diamond (carbon), gold at an interstitial site by r2SCAN with HSE06 band edges (remark: a lower state may be missing; not converged with the cell's size; the guest may have taken a host atom's site; such peaks were too low in GaN) → E_em (radiative h⁺ capture, initial charge -1) 3.18 eV
rhombohedral dibismuth tritelluride, boron replacing tellurium, Wyckoff position 6c, coordinated by 3 Bi and 2 Te at 3.36 Å on average by r2SCAN+rVV10 with HSE06 band edges (remark: such peaks were too low in GaN; this method missed its lab check on levels) → E_em (radiative h⁺ capture, initial charge +2) 0.32 eV